First-principles data

formula & case & functional & net spin on the atom (in its Voronoi cell) [electrons] \\
\hline
c-silicon & substitutional Cu impurity, charge -2, spin 1/2, about Cs symmetry, nucleus: Cu with 4 Si at 2.27 to 2.31 Å, part of the defect, 2.31 Å from the atom with the most spin & PBEsol on HSE06 geometries & 0.181 \\